According to r²SCAN-D4//ωB97X-D3(BJ), gaseous VCl3(NiPr2) (name: trichloro(diisopropylamido)vanadium) (remark: not checked against measurements; the double hybrid and the other functionals disagree; the ion is at best metastable) has an adiabatic ionization energy of 7.61 eV.
According to PBE0-D3(BJ)//ωB97X-D3(BJ), gaseous GaCl2(hmds) (name: (bis(trimethylsilyl)amido)dichlorogallium) (remark: not checked against measurements) has an adiabatic ionization energy of 8.22 eV, an adiabatic electron affinity of 1.42 eV and an anion vertical detachment energy of 2.87 eV.
At the CCSD(T)//ωB97X-D3(BJ) level, gaseous NbCl5(AsH3) (name: (arsine)pentachloroniobium) (remark: not checked against measurements; DFT may falsely share the charge between the ion's pieces) shows an adiabatic ionization energy (the cation is in loosely held pieces) of 9.23 eV.
At the ωB97M-V//ωB97X-D3(BJ) level, gaseous La(NMe2)2 (name: bis(dimethylamido)lanthanum) (remark: not checked against measurements) shows an adiabatic ionization energy of 4.54 eV.
According to B2GP-PLYP-D3(BJ)//ωB97X-D3(BJ), gaseous Te(NEtMe)2 (name: bis(ethylmethylamido)tellurium) (remark: not checked against measurements; the ion is at best metastable) has an adiabatic ionization energy of 6.90 eV.
According to ωB97M-V//ωB97X-D3(BJ), gaseous Sc(iPr)2 (name: diisopropylscandium) (remark: not checked against measurements) has an adiabatic ionization energy (the cation is rearranged) of 4.72 eV.
At the ωB97M-V//ωB97X-D3(BJ) level, gaseous TiH(iPr)2 (name: hydridodiisopropyltitanium) (remark: not checked against measurements) shows an adiabatic ionization energy of 5.70 eV.
At the CCSD(T)//ωB97X-D3(BJ) level, gaseous SbCl2(NHtBu) (name: (tert-butylamido)dichloroantimony) (remark: not checked against measurements; the ion is at best metastable) shows an adiabatic ionization energy of 8.46 eV.
According to ωB97M-V//ωB97X-D3(BJ), gaseous BMe2(NHMe2) (name: (dimethylamine)dimethylboron) (remark: not checked against measurements) has an adiabatic ionization energy of 4.12 eV.